Computed values

Ir (Fm-3m), free-standing 2.15 nm diameter [110] nanowire, 69 atoms per repeat
functional: PBEsol on rescaled r2SCAN geometries
remark: this method missed its lab check on elements' work functions
workfunction ϕ: 5.48 eV